Simulation summary

DFT-r2SCAN gives YTa3Se6 (P6322) an in-plane (ab) electron effective mass of 0.80 m0 and an electron m* (∥ c) of 0.57 m0. r²SCAN+rVV10 predicts that KOsOBr4 (#12) has an effective mass mn* for electrons 4° away from the a axis of 1.8 m0, an electron effective mass in a direction tilted 4 degrees from the perpendicular to the ab plane of 10 m0 and an electron effective mass along the b axis of 13 m0. DFT-r2SCAN gives Cd(BF4)2 (#15) an effective mass mn* for electrons 16° away from [101] of 0.77 m0, an effective mass mn* for electrons 20° away from [10−1] of 0.80 m0 and an electron effective mass along the b axis of 1.0 m0. DFT-r2SCAN predicts that Gd4Zr3O12 (#2) has a conduction-band effective mass 20° off the ac-plane normal of 1.4 m0, an effective electron mass at 23° to the c direction of 2.0 m0 and a CB effective mass me* at 16° from the a* direction of 8.4 m0. r²SCAN+rVV10 predicts that KTl2Br4 (P2/m) has an electron effective mass along the b axis of 1.0 m0, an effective mass mn* for electrons 12° away from the a axis of 6.8 m0 and an electron effective mass in a direction tilted 12 degrees from the perpendicular to the ab plane of 12 m0. r²SCAN+rVV10 predicts that ZnS2O6·6H2O (#2) has a CB effective mass me* at 4° from the a* direction of 0.70 m0, a conduction-band effective mass 14° off the ac-plane normal of 0.74 m0 and an effective electron mass at 10° to the c direction of 2.5 m0. r²SCAN+rVV10 predicts that Sr2ScAlSe5 (Cmc21) has an effective electron mass in the a direction of 0.33 m0, an electron m* (∥ c) of 0.72 m0 and an electron effective mass along the b axis of 2.6 m0. r²SCAN+rVV10 predicts that C10H16Cl6 (#15) has an electron effective mass along the b axis of 1.5 m0 and an effective electron mass in the a direction of 2.2 m0.